(0001) SrZn2N2 surface [P-3m1], Zn termination above N; r²SCAN; surface energy: 1.07 J/m2
Zn3InGaO6 [R3m], Ga vacancy; r2SCAN with HSE06 band edges; unpaired electrons (charge -2): 1; unpaired electrons (charge -3): 0.00